Calculated properties

Calculations on Mn3Sn(PO4)6 [P1] with r2SCAN+U yield a shear modulus of elasticity of 50.7 GPa, a Young's modulus of 121 GPa, a transverse contraction ratio of 0.20, a ρ$_{calc}$ of 3.36 g/cm³, a hydrostatic bulk modulus of 66.4 GPa and a universal anisotropic index of 0.78.
With r2SCAN meta-GGA, we obtain for RbTl$_2$Zn$_2$F$_7$ [I4/mmm] a hull distance of 0.0 meV per atom, an E$_{coh}$ per atom of 3.64 eV/atom, a ρ$_{calc}$ of 6.74 g/cm³ and a formation enthalpy with spin-orbit coupling of -2.437 eV/atom.
Calculations on KLa$_2$PtO$_5$ [P4/mbm] with r2SCAN meta-GGA yield an average Bader charge of K of 0.84 e, an average Bader charge of La of 2.12 e, an average Bader charge of Pt of 1.06 e and an average Bader charge of O of -1.23 e.
With r2SCAN+rVV10, we obtain for Sr$_4$P$_2$BrCl [P2/m] a hole eff. mass (b direction) of 1.9 m0, an effective mass of holes at 9° to the bc-plane normal of 4.0 m0 and a hole band mass in a direction inclined at 9° to [001] of 6.6 m0.
Calculations on LaCoAs2 [P4/nmm] with r2SCAN meta-GGA yield an average Bader charge of La of 1.54 e, an average Bader charge of Co of 0.06 e and an average Bader charge of As of -0.80 e.
Calculations on MnSb$_2$N$_4$H$_8$S$_4$ [C2/c] with r2SCAN+rVV10 yield a C44 of 11.2 GPa, a C55 of 19.3 GPa, a C66 of 23.6 GPa, a C15 of 7.5 GPa, a C25 of 3.2 GPa and a C35 of 6.6 GPa.
With r2SCAN+rVV10, we obtain for tin-119 Mössbauer spectra of HgIn$_2$SnI$_4$ [C2/m] a Sn Mössbauer isomer shift with respect to CaSnO$_3$ or SnO$_2$ of 4.00 mm/s, a quadrupole splitting ΔE$_Q$ of Sn of -0.09 mm/s, a principal EFG component V$_{zz}$ at the Sn site of 0.98 ×10²¹ V/m² and an asymmetry parameter of the electric field gradient at Sn of 0.90.
Calculations on Mg$_4$Pd$_3$Pt$_2$ [P-3m1] with r2SCAN meta-GGA yield a hyperbolic spectral bandwidth Δ(ħω) of 0.00 eV and an average imaginary part of the interband relative permittivity (800–2500 nm) of 39.